Crystal  System  Theory  Remark  Result
the aqueous equilibrium [In(H2O)6]³⁺ + C4H4O5²⁻ ⇌ [In(C4H4O5)(H2O)3]⁺ + 3 H2O  ligand, in any protonation state: L-malate  ωB97M-V/SMD//B3LYP-D4 with no outer waters  this method missed its lab check; the method's mean absolute error on like measurements is 8.1 log units  log stability constant (log₁₀ K) at 25 °C 19.6; ΔrG° at 25 °C -111.8 kJ/mol
complex formation step NH2OH + [In(NH2OH)2(H2O)4]³⁺ ⇌ [In(NH2OH)3(H2O)3]³⁺ + H2O in aqueous medium  ligand, in any protonation state: hydroxylamine  ωB97M-V/SMD//B3LYP-D4 with 12 explicit outer waters plus a DLPNO-CCSD(T) correction found without them  the same calculation in ωB97M-V/SMD missed its lab check; the method's mean absolute error on like measurements is 2.3 log units  log stability constant (log₁₀ K) at 25 °C 1.3
the aqueous equilibrium [Ni(H2O)6]²⁺ + CH4N2O ⇌ [Ni(CH4N2O)(H2O)5]²⁺ + H2O  ligand, in any protonation state: urea  ωB97M-V/C-PCM//B3LYP-D4 with no outer waters  the same calculation in ωB97M-V/SMD missed its lab check  log stability constant (log₁₀ K) at 25 °C 2.9
[La(H2O)9]3+ + H3SiO4- = [La(H3SiO4)(H2O)7]2+ + 2 H2O (aqueous)  ligand, in any protonation state: silicate  PBE0-D3(BJ)/SMD//B3LYP-D4 with 12 explicit outer waters  the same calculation in ωB97M-V/SMD missed its lab check; the method's mean absolute error on like measurements is 2.2 log units  log stability constant (log₁₀ K) at 25 °C 3.9